Calculated properties

W2GeSi3 [C2] / r²SCAN / mean bond length between the W site and its 10 nearest neighbours 2.642 Å